1. amorphous Al2O3 with 7.2 OH per nm², reaction C2F3O2* + H2 → CF3COOH + H* at a full inhibitor layer of CF3COOH (bound by CF3COOH + OH* → C2O2F3* + H2O; 3.6 per nm²), 1.11 nm² cell, gas at 10 Pa: transition-state theory on HSE06-D3(BJ)//r2SCAN+rVV10 (remark: r2SCAN+rVV10 missed its lab check on layers' densities and losses; one patch of a glass that a learned potential made; the slab has a lower form) Arrhenius activation energy of the reaction from the adsorbed state (250 °C) 1.97 eV, log10 of the rate constant of the reaction from the adsorbed state in s⁻¹ (250 °C) -7.6, log10 of the reverse rate constant in s⁻¹ (250 °C) 5.8, Arrhenius activation energy of desorption of the gaseous product (250 °C) 0.75 eV, log10 of the rate constant of desorption of the gaseous product in s⁻¹ (250 °C) 9.9, log10 of the reaction probability per collision (250 °C) -20.8
2. a-Ga₂O₃, O atom (bonded to 2 Ga at 1.80 to 1.81 Å), non-defective cell, melt-quench realization 2: r2SCAN with semicore states (remark: such values missed their lab check; a learned potential made the glass) quadrupole coupling C_Q of ¹⁷O -6.75 MHz
3. hexagonal lanthanum oxide, Ni atom occupying a La lattice site (Ni_{La}): r2SCAN with HSE06 band edges (remark: less sure for a partly filled d or f shell; r2SCAN misplaces the host's 4f levels; the host's gap may be too narrow; this method missed its lab check) transition level above valence band (-2/-3) 4.11 eV, transition level below conduction band (-2/-3) 1.18 eV
4. D022 Al₃Hf, Strukturbericht D0_22, monocrystalline, zero surface specularity, mean over crystallographic orientations: PBEsol + a Boltzmann size-effect model (remark: not checked against measurements; its bulk resistivity comes from a calculation that missed its lab check) thin-film resistivity at 295 K (5 nm thick) 23.5 μΩ cm, thin-film resistivity at 295 K (10 nm thick) 16.9 μΩ cm, thin-film resistivity at 295 K (20 nm thick) 13.3 μΩ cm, thin-film resistivity at 295 K (50 nm thick) 11.1 μΩ cm